Task: estimate the DFT (r2SCAN) result for Sr$_3$Pd$_2$P$_4$ in C2/m.
Answer: single-crystal elastic constant C44 40.7 GPa, single-crystal elastic constant C55 55.9 GPa, single-crystal elastic constant C66 38.8 GPa, single-crystal elastic constant C15 -10.4 GPa, single-crystal elastic constant C25 -8.1 GPa and single-crystal elastic constant C35 -18.7 GPa

Q: What does DFT (r2SCAN) give for InGa2Sn in P4/mmm?
A: The single-crystal elastic constant C11 is 60.2 GPa, the single-crystal elastic constant C12 is 54.7 GPa, the single-crystal elastic constant C13 is 40.8 GPa, the single-crystal elastic constant C33 is 64.5 GPa, the single-crystal elastic constant C44 is 12.7 GPa and the single-crystal elastic constant C66 is 3.7 GPa.

Task: estimate the DFT (r2SCAN) result for Sc$_4$AuGa$_3$ in Pmm2.
Answer: single-crystal elastic constant C11 83.2 GPa, single-crystal elastic constant C12 85.8 GPa, single-crystal elastic constant C13 66.0 GPa, single-crystal elastic constant C22 147 GPa, single-crystal elastic constant C23 52.3 GPa and single-crystal elastic constant C33 178 GPa

Task: estimate the DFT (r2SCAN) result for CoIrGa$_2$ in P4/mmm.
Answer: single-crystal elastic constant C11 329 GPa, single-crystal elastic constant C12 144 GPa, single-crystal elastic constant C13 174 GPa, single-crystal elastic constant C33 264 GPa, single-crystal elastic constant C44 104 GPa and single-crystal elastic constant C66 103 GPa

Q: What does r2SCAN+rVV10 give for RbCuAu2S2 in C2/m?
A: The single-crystal elastic constant C44 is 11.6 GPa, the single-crystal elastic constant C55 is 19.9 GPa, the single-crystal elastic constant C66 is 10.4 GPa, the single-crystal elastic constant C15 is -9.8 GPa, the single-crystal elastic constant C25 is 9.0 GPa and the single-crystal elastic constant C35 is 2.0 GPa.

Task: estimate the DFT (r2SCAN) result for TiIr$_2$ in C2/m.
Answer: single-crystal elastic constant C11 471 GPa, single-crystal elastic constant C12 219 GPa, single-crystal elastic constant C13 159 GPa, single-crystal elastic constant C22 431 GPa, single-crystal elastic constant C23 208 GPa and single-crystal elastic constant C33 517 GPa

Task: estimate the r2SCAN+rVV10 result for C$_{14}$H$_{11}$NO$_3$ in P2$_1$.
Answer: single-crystal elastic constant C46 -0.9 GPa

Task: estimate the r2SCAN+rVV10 result for SrSn$_2$S$_4$ in Pnma.
Answer: single-crystal elastic constant C44 13.9 GPa, single-crystal elastic constant C55 16.6 GPa and single-crystal elastic constant C66 10.3 GPa

Task: estimate the DFT (r2SCAN) result for Pr$_3$Si$_2$O$_7$Cl$_3$ in P2$_1$.
Answer: single-crystal elastic constant C44 47.5 GPa, single-crystal elastic constant C55 51.6 GPa, single-crystal elastic constant C66 44.3 GPa, single-crystal elastic constant C15 -2.3 GPa, single-crystal elastic constant C25 3.6 GPa and single-crystal elastic constant C35 2.1 GPa

Q: What does DFT (r2SCAN) give for GaSnO$_2$ in R$\bar{3}$m?
A: The single-crystal elastic constant C11 is 259 GPa, the single-crystal elastic constant C12 is 118 GPa, the single-crystal elastic constant C13 is 48.6 GPa, the single-crystal elastic constant C33 is 374 GPa, the single-crystal elastic constant C44 is 32.7 GPa and the single-crystal elastic constant C14 is 5.0 GPa.

Task: estimate the DFT (r2SCAN) result for Ni$_4$IrCu in C2/m.
Answer: single-crystal elastic constant C44 76.7 GPa, single-crystal elastic constant C55 92.2 GPa, single-crystal elastic constant C66 110 GPa, single-crystal elastic constant C15 35.4 GPa, single-crystal elastic constant C25 -38.4 GPa and single-crystal elastic constant C35 5.3 GPa

Task: estimate the DFT (r2SCAN) result for LaMgRhGe$_2$ in I$\bar{4}$m2.
Answer: single-crystal elastic constant C11 158 GPa, single-crystal elastic constant C12 71.1 GPa, single-crystal elastic constant C13 66.8 GPa, single-crystal elastic constant C33 171 GPa, single-crystal elastic constant C44 67.3 GPa and single-crystal elastic constant C66 57.6 GPa

Task: estimate the DFT (r2SCAN) result for BaSr$_2$In$_2$ in P4/mbm.
Answer: single-crystal elastic constant C11 32.7 GPa, single-crystal elastic constant C12 21.7 GPa, single-crystal elastic constant C13 20.1 GPa, single-crystal elastic constant C33 22.6 GPa, single-crystal elastic constant C44 13.9 GPa and single-crystal elastic constant C66 22.7 GPa

Task: estimate the r2SCAN+U result for Ni$_3$Sb(PO$_4$)$_4$ in Pm.
Answer: single-crystal elastic constant C11 145 GPa, single-crystal elastic constant C12 19.6 GPa, single-crystal elastic constant C13 41.7 GPa, single-crystal elastic constant C22 154 GPa, single-crystal elastic constant C23 14.4 GPa and single-crystal elastic constant C33 147 GPa

Task: estimate the DFT (r2SCAN) result for Ag$_5$Cu$_2$F$_{12}$ in C2/m.
Answer: single-crystal elastic constant C44 10.6 GPa, single-crystal elastic constant C55 11.1 GPa, single-crystal elastic constant C66 22.0 GPa, single-crystal elastic constant C15 11.0 GPa, single-crystal elastic constant C25 3.6 GPa and single-crystal elastic constant C35 0.3 GPa

Task: estimate the DFT (r2SCAN) result for HfMnZn4 in F-43m.
Answer: single-crystal elastic constant C11 179 GPa, single-crystal elastic constant C12 69.3 GPa and single-crystal elastic constant C44 65.2 GPa

Q: What does r2SCAN+rVV10 give for C4H3AgN2O in P21/c?
A: The single-crystal elastic constant C44 is 20.8 GPa, the single-crystal elastic constant C55 is 31.3 GPa, the single-crystal elastic constant C66 is 11.3 GPa, the single-crystal elastic constant C15 is -18.8 GPa, the single-crystal elastic constant C25 is -4.9 GPa and the single-crystal elastic constant C35 is -39.6 GPa.

Task: estimate the DFT (r2SCAN) result for La$_3$GaSn$_6$ in Cmmm.
Answer: single-crystal elastic constant C11 104 GPa, single-crystal elastic constant C12 40.3 GPa, single-crystal elastic constant C13 40.5 GPa, single-crystal elastic constant C22 63.0 GPa, single-crystal elastic constant C23 44.6 GPa and single-crystal elastic constant C33 92.2 GPa

Task: estimate the r2SCAN+U result for BiMnO(AsO$_4$) in P$\bar{1}$.
Answer: single-crystal elastic constant C11 109 GPa, single-crystal elastic constant C12 37.7 GPa, single-crystal elastic constant C13 42.2 GPa, single-crystal elastic constant C22 112 GPa, single-crystal elastic constant C23 42.7 GPa and single-crystal elastic constant C33 127 GPa

Task: estimate the DFT (r2SCAN) result for Ni2B in C2/m.
Answer: single-crystal elastic constant C46 -14.8 GPa

Task: estimate the DFT (r2SCAN) result for NiCu$_8$Au$_2$ in C2/m.
Answer: single-crystal elastic constant C11 213 GPa, single-crystal elastic constant C12 154 GPa, single-crystal elastic constant C13 115 GPa, single-crystal elastic constant C22 201 GPa, single-crystal elastic constant C23 147 GPa and single-crystal elastic constant C33 235 GPa

Task: estimate the DFT (r2SCAN) result for delta-lanthanum metaborate.
Answer: single-crystal elastic constant C44 91.5 GPa, single-crystal elastic constant C55 127 GPa, single-crystal elastic constant C66 88.6 GPa, single-crystal elastic constant C15 17.1 GPa, single-crystal elastic constant C25 3.5 GPa and single-crystal elastic constant C35 -7.4 GPa

Q: What does DFT (r2SCAN) give for Sr$_2$TaN$_3$ in Cmc2$_1$?
A: The single-crystal elastic constant C11 is 140 GPa, the single-crystal elastic constant C12 is 84.0 GPa, the single-crystal elastic constant C13 is 63.5 GPa, the single-crystal elastic constant C22 is 147 GPa, the single-crystal elastic constant C23 is 74.0 GPa and the single-crystal elastic constant C33 is 105 GPa.

Q: What does DFT (r2SCAN) give for Zr$_2$TiNi$_3$PdAs$_4$ in Pm?
A: The single-crystal elastic constant C11 is 212 GPa, the single-crystal elastic constant C12 is 100 GPa, the single-crystal elastic constant C13 is 92.8 GPa, the single-crystal elastic constant C22 is 223 GPa, the single-crystal elastic constant C23 is 106 GPa and the single-crystal elastic constant C33 is 260 GPa.